DFT results

crystal	symmetry	method	formation energy per atom [eV per atom]
BaHfWO6	P-1, no. 2	r2SCAN	-3.13